As measured, bulk SnO2 (P42/mnm) has a band gap of 3.5 eV (approximate). With HSE06@PBE, we obtain for the (0001) surface plane of trigonal SnO2 in No. 154 (8.3 Å thick film) a calculated smallest direct gap of 3.437 eV.
Experiment gives PbS (Fm-3m) a smallest direct gap of 0.41 eV (rocksalt, 300 K, direct). With GGA-PBEsol, we obtain for galena (PbS) a calculated smallest direct gap of 0.206 eV.